PBEsol predicts that LuCu6O8 (Fm-3m) has an average DOS within approximately ±0.4 eV of the Fermi level of 0.450 states/eV per atom, a Hill shear modulus of 39.83 GPa, a Young's modulus (Voigt–Reuss–Hill average) of 109.5 GPa, a C11 of 195.3 GPa, a C12 of 121.8 GPa and a C44 of 42.04 GPa.

sX-LDA gives TlPtF3 (Pm-3m) a calculated band-gap energy of 0.00 eV.

revTPSS gives B4P3Bi (Amm2) an average volume per atom of 13.6 A^3/atom.

PBEsol+SOC predicts that Mn2GeBr6 (P-31m) (P-31m ordered phase, 33% dissimilar pairs) (remark: doubtful: it includes the strain energy of another functional's geometry) has a total energy with respect to the P-31m configuration with 67% unlike-atom pairs of 4.461 meV per atom.